DFT results

Calculations on SiHCl3 adsorbed on hydroxylated hexagonal La2O3(0001), with 10.0 OH per nm² (coverage 0.83 per nm², intact) with r²SCAN+rVV10 (remark: one of several forms of this termination; the surface is metastable, as it has a lower form; at best metastable, as a reacted form is lower in r2SCAN+rVV10) yield a min. d(H–La), adsorbate H to surface La of 2.57 Å, a min. d(Si–O), adsorbate Si to surface O of 1.78 Å, a shortest O-H···Cl hydrogen bond length, from surface H to acceptor Cl of 2.49 Å, a largest change in d(Si–Cl) from the free to the adsorbed molecule of 0.252 Å and a largest change in d(Si–H) from the free to the adsorbed molecule of 0.050 Å.